Simulation summary

According to hybrid DFT (HSE06), InAu3Zr4 [P4/mmm] has an electronic density of states near the Fermi level (within about 0.2 eV) of 0.815 states/eV per atom.

According to r²SCAN+D3(BJ), V2B3 [Cmcm] (+1% biaxial strain in the (001) plane) has an electronic density of states near the Fermi level (within about 0.2 eV) of 0.379 states/eV per atom, an energy relative to the unstrained structure of 3.584 meV/atom and a mean in-plane stress σ_∥ (positive = tensile) of 6.868 GPa.

At the HLE17 level, Ga3NPAs [P3m1] (at 5 GPa) shows an electronic density of states near the Fermi level (within about 0.2 eV) of 0.074 states/eV per atom.

According to DFT (r2SCAN), Mo2Ti2C3 [C2/m] (+2.25% biaxial strain in the (001) plane) has an electronic density of states near the Fermi level (within about 0.2 eV) of 0.398 states/eV per atom, an energy relative to the unstrained structure of 16.63 meV/atom and a mean in-plane stress σ_∥ (positive = tensile) of 9.826 GPa.

At the DFT (PBEsol) level, CuPt2Nb [Pmmm] shows an electronic density of states near the Fermi level (within about 0.2 eV) of 0.530 states/eV per atom, an average v_F of 5.462 10⁵ m/s, a Voigt–Reuss–Hill shear modulus of 99.82 GPa, a Young's modulus (Voigt–Reuss–Hill average) of 263.8 GPa, a Poisson's ratio (Hill) of 0.321 and a polycrystalline P-wave velocity of 4.945 km s⁻¹.

At the DFT (r2SCAN) level, rutile ruthenium dioxide (+3% biaxial strain in the (110) plane, other dimensions held) shows an electronic density of states near the Fermi level (within about 0.2 eV) of 0.539 states/eV per atom, an energy relative to the unstrained structure of 40.78 meV/atom and a mean in-plane stress σ_∥ (positive = tensile) of 19.37 GPa.

At the MS2 level, Si4C3Ge [P-43m] (at 16 GPa) shows an electronic density of states near the Fermi level (within about 0.2 eV) of 0.147 states/eV per atom.

At the DFT (PBEsol) level, Cd3ZnBa [I4mm] (on the lattice of BaZnIn3) shows an electronic density of states near the Fermi level (within about 0.2 eV) of 0.711 states/eV per atom.

At the r²SCAN-L level, SnGaAg2Sr [Imm2] shows an electronic density of states near the Fermi level (within about 0.2 eV) of 0.478 states/eV per atom.

At the optB86b-vdW level, PdTi4 [I4/mmm] shows an electronic density of states near the Fermi level (within about 0.2 eV) of 1.398 states/eV per atom.

According to WC, Ir3Ru3MoW [Amm2] has an electronic density of states near the Fermi level (within about 0.2 eV) of 0.547 states/eV per atom.

At the rMS-RPBEl level, RhYPO [P4/nmm] shows an electronic density of states near the Fermi level (within about 0.2 eV) of 0.468 states/eV per atom.

At the DFT-LDA level, eta-Hf3N2 [R-3m] shows an electronic density of states near the Fermi level (within about 0.2 eV) of 0.387 states/eV per atom.

According to DFT (r2SCAN), B2 cobalt monosilicide (-2.25% biaxial strain in the (001) plane, other dimensions held) has an electronic density of states near the Fermi level (within about 0.2 eV) of 0.504 states/eV per atom, an average v_F of 2.642 10⁵ m/s, a spin polarization around the Fermi energy of -65.23 %, a largest atomic spin magnetic moment of 0.889 μB, an energy relative to the unstrained structure of 17.63 meV/atom and a mean in-plane stress σ_∥ (positive = tensile) of -11.52 GPa.

When Mn2P (hexagonal, P-62m) is measured, the ordered moment is 0.02 μB (for Mn, 4.2 K, Mn I site). According to DFT (r2SCAN), Mn2P [P4/nmm] (remark: not the ground state) has an electronic density of states near the Fermi level (within about 0.2 eV) of 0.408 states/eV per atom, a spin polarization around the Fermi energy of -39.31 % and a largest atomic spin magnetic moment of 3.270 μB.

At the HSE12s+SOC level, TiZrHfTe6 [P3m1] shows an electronic density of states near the Fermi level (within about 0.2 eV) of 0.228 states/eV per atom.